Computed values

| compound | symmetry | method | result |
|---|---|---|---|
| Cs4Li2In2Pb7 | C2 | DFT-r2SCAN | crystallographic density D_x 5.71 g cm⁻³; energy above the convex hull of competing phases 34 meV per atom; cohesive energy 2.35 eV per atom |
| Mn18Al19Si17 | P4mm | DFT-r2SCAN | crystallographic density D_x 5.09 g cm⁻³; energy above the convex hull of competing phases 13 meV per atom; cohesive energy 4.11 eV per atom; N(E_F) 0.22 per eV per atom |